r2SCAN meta-GGA run on gallium monoxide (GaO) (space group #58) finished: r2SCAN electronic dielectric constant = 4.13
r2SCAN meta-GGA run on orpiment (arsenic trisulfide) finished: r2SCAN electronic dielectric constant = 6.88; vs measured: electronic permittivity 7.5
r2SCAN meta-GGA run on KAuS (space group #63) finished: r2SCAN electronic dielectric constant = 4.34
r2SCAN meta-GGA run on Ca5Ga6O14 (space group #36) finished: r2SCAN electronic dielectric constant = 3.23
r2SCAN meta-GGA run on Ga15P5Se11 (space group #8) finished: r2SCAN electronic dielectric constant = 7.95
r2SCAN meta-GGA run on Li2MgSe2 (space group R3m) finished: r2SCAN electronic dielectric constant = 4.02
r2SCAN meta-GGA run on KYCd2Te4 (space group #164) finished: r2SCAN electronic dielectric constant = 6.48
r2SCAN meta-GGA run on PbZnF6 (space group #148) finished: r2SCAN electronic dielectric constant = 2.69